formula; case; theory; remark; lower bound on log10 S at 400 °C (S being the uptake rate on bare Si divided by that on dried SiO2); lower bound on log10 S at 500 °C (S being the uptake rate on bare Si divided by that on dried SiO2); lower bound on log10 S at 600 °C (S being the uptake rate on bare Si divided by that on dried SiO2); upper bound on the base-10 logarithm of the ratio of the uptake rate on adsorbate-free silicon to that on dried SiO2 at 400 °C; upper bound on the base-10 logarithm of the ratio of the uptake rate on adsorbate-free silicon to that on dried SiO2 at 500 °C; upper bound on the base-10 logarithm of the ratio of the uptake rate on adsorbate-free silicon to that on dried SiO2 at 600 °C
bare Si(100), with buckled dimers (p(2×2)) versus dried amorphous SiO2, with strained, exposed Si and 1.4 free OH per nm²; initial uptake of Ge2H6 with no inhibitor, precursor at 10 Pa; transition-state theory on HSE06-D3(BJ)//r²SCAN+rVV10 (no better than guessing on published processes); "r2SCAN+rVV10 missed its lab check on sticking probabilities; first steps on ideal surfaces, not a film's selectivity; one patch of a glass that a learned potential made; the limits are for a further step that takes 1 s or no time; the slab has a lower form; this approach missed its lab check on selectivity"; 5.5; 5.3; 4.3; 8.8; 8.1; 7.8